Computed values

| crystal | symmetry | case | functional | remark | result |
|---|---|---|---|---|---|
| BaMoSbO6 | P312 | - | PBEsol+U | - | volume 15.5 Å³ per atom |
| RhCu | Pm-3m | - | r²SCAN+SOC | - | magnetization M 0.58 μB/atom |
| Rb2I2BrCl | Cm | 1 + 1 superlattice | GGA-PBEsol | doubtful | hole eff. mass (directional harmonic avg.) 2.172 m₀ |
| Cs2SeI4 | I4/mmm | - | optB88-vdW | - | volume 51.0 Å³ per atom |
| CaLaNi2Si4 | Amm2 | +1% biaxial strain in the (100) plane | HSE | - | calculated band gap 0.00 eV |
| Sn2As2Te5 | P-3m1 | - | r²SCAN+rVV10 | - | volume 29.7 Å³ per atom |
| Cs2AcLaSe2S2 | P2/m | - | GGA-PBEsol | - | volume 34.5 Å³ per atom |
| BaCa | P4/mmm | - | BLYP | - | ρλ perpendicular to the c-axis 20.81 10⁻¹⁶ Ω m²; ρ × λ parallel to the c axis 20.25 10⁻¹⁶ Ω m² |
| ordered SiSe1.5S0.5 | C2 | - | r²SCAN | - | crystallographic density D_x 3.541 g/cm3; mean nearest-neighbor separation 2.216 Å; unit-cell edge length a 10.61 Å; b-axis length 5.861 Å; unit-cell edge length c 5.763 Å; lattice angle β of the conventional cell 121.7 degrees |
| LuH2S2Cl | P21/m | - | mBJ | - | conduction-band effective mass 0.76 m₀ |
| Tl4H3F | I4/mmm | - | SevenNet-0 (machine-learned potential) | doubtful: it relaxed to a cell whose proportions differ from the given one's by over 8% | softest optical mode frequency at q = 0 (negative if unstable) -680.0 cm-1 |
| NbTaAl | Imma | - | PET-OMat-S (machine-learned potential) | - | volume 17.8 Å³ per atom |
| Ti2NiPd2 | Cm | - | r²SCAN | doubtful: it relaxed to a cell whose proportions differ from the given one's by over 8% | ΔE_f -0.49 eV/atom |
| KMgVO4 | Cmcm | - | MS1 | - | hole eff. mass (directional harmonic avg.) 2.194 m₀ |
| ScSbO3 | R3m | - | GGA-PBEsol | without LO-TO splitting | highest-frequency Γ mode without LO–TO splitting 657 cm-1 |
| LaGaSe2 | P21/m | - | GGA-PBEsol | - | softest optical mode frequency at q = 0 (negative if unstable) 58.90 cm-1; direction-averaged optical dielectric constant 12.96; long-wavelength refractive index n_∞ averaged over polarisation directions 3.600 |
| Zr4TiIn | P4/mmm | - | HSE | - | volume 22.1 Å³ per atom |
| MgCd2Te3 | Cmc21 | -1.5% uniaxial strain along [001] | r²SCAN+D3(BJ) | - | volume 33.9 Å³ per atom |
| Y2Ga2AlN5 | R-3m | on the lattice of Y2Sc2AlN5 | RS-DDH | - | calculated E_g (direct) 2.405 eV |
| CdZnGeSe4 | I-4 | +2.4% uniaxial strain along [100], other dimensions held | GGA-PBEsol | doubtful | static dielectric constant ε_0 12.0 |
| Y2ZnAl3 | P63/mmc | - | r²SCAN | - | electronic DOS in a window of about ±0.4 eV centered on the Fermi energy 0.582 states/eV per atom |
| Mg4LaSi3 | P4/mmm | on the lattice of Mg4LaGa3 | LDA | - | electronic DOS in a window of about ±0.2 eV centered on the Fermi energy 0.334 states/eV per atom |
| Sc2InGaN4 | P3m1 | - | r²SCAN | - | unit-cell edge length a 3.464 Å; unit-cell edge length c 10.77 Å; crystallographic density D_x 4.903 g/cm3; mean nearest-neighbor separation 2.055 Å; shortest center-to-vertex distance in the In coordination polyhedron 2.131 Å; largest In–ligand distance in the first coordination shell 2.211 Å |
| VMo3Ga2C2 | P3m1 | - | r²SCAN | - | electronic DOS in a window of about ±0.2 eV centered on the Fermi energy 0.640 states/eV per atom |